{"compound": "VCoGe2", "space_group": "P4/nmm", "system": "(001)-plane biaxial strain: -1%", "method": "r²SCAN+SOC", "density of states within about 0.2 eV of the Fermi level [states/eV per atom]": 0.695}